Simulation summary

When a surface Ti atom (bonded to 5 O, and to O of the adsorbate; 2.5 Å below the adsorbate-free surface's top heavy atom) beside intact adsorbed EtOH on chlorinated rutile TiO2(110), with 2.6 terminal Cl and 2.6 bridging Cl per nm² (coverage 0.87 per nm²) is calculated with HSE06 ΔSCF on r²SCAN+rVV10 geometries (remark: its lab check passed, but had no case like this; the substrate's Ti line converged slowly; less sure, as electrons probably drifted into a level that the hole pulls down; less sure for a transition metal in a compound), the Ti 2p3/2 chemical shift referenced to the substrate's own Ti 2p3/2 line is 0.11 eV.
When a surface Ti atom (bonded to 5 N, and to C of the adsorbate; 0.1 Å above the adsorbate-free surface's top heavy atom; one of 2 alike) beside the adsorbed product of the step ZnEt* → Zn* + Et* (earlier: ZnEt2 dissociates at its bond to Et) on clean (100) surface of TiN (coverage 0.86 per nm²) is calculated with PBEsol ΔSCF on r²SCAN+rVV10 geometries (remark: its lab check passed, but had no case like this; the product may have lower forms), the Ti 2p3/2 chemical shift referenced to the substrate's own Ti 2p3/2 line is 0.24 eV.